a-InGaZnO4 obtained at a quenching rate of 270 K ps⁻¹, In atom (bonded to 5 O; 3.83 Å from the defect) at interstitial H (charge -1; as a hydroxyl; nearest metals Ga at 2.4 Å, In at 2.5 Å, Zn at 2.5 Å, In at 2.8 Å and In at 2.8 Å) | HSE06 on r2SCAN geometries (remark: such values missed their lab check, which had only other elements; a learned potential made the glass; metals trap two of the electrons, and in HSE06 such forms are almost never as stable as charge +1; includes a lasting rearrangement of the glass) | ¹¹⁵In quadrupolar coupling constant C_Q 263 MHz